Computed values

r2SCAN run on diamond-cubic Ge (space group Fd-3m), interstitial Ni, at the measured lattice, charge 0 (remark: such values missed their lab check; one k-point can split like atoms by about 0.3 eV) finished: initial-state Ge 2p core-level binding-energy shift relative to the perfect crystal, averaged over 6 atoms 2.4 Å from the defect center = -0.08 eV, Ge 2p XPS binding energy shift from the pristine host (initial-state approximation, one atom 3.6 Å away from the defect center) = 0.02 eV, initial-state Ge 2p core-level binding-energy shift relative to the perfect crystal, averaged over 7 atoms 3.7 Å from the defect center = -0.02 eV, initial-state Ge 2p core-level binding-energy shift relative to the perfect crystal, averaged over 3 atoms 4.7 Å from the defect center = 0.07 eV